Calculated properties

Sr$_2$OTe [P4/nmm] was studied in PBEsol on HSE06 bands + SOC, where its electron mobility (directional average, 300 K) equals 60.09 cm²/(V s), its electron mobility in the ab plane at 300 K equals 74.91 cm²/(V s) and its μ$_e$ along c at 300 K equals 30.44 cm²/(V s). Within PBEsol on HSE06 bands + SOC, AlBNP [Pmc2$_1$] is found to have an electron mobility (directional average, 300 K) of 105.0 cm²/(V s) and a μ$_h$ (300 K, directional average) of 144.3 cm²/(V s).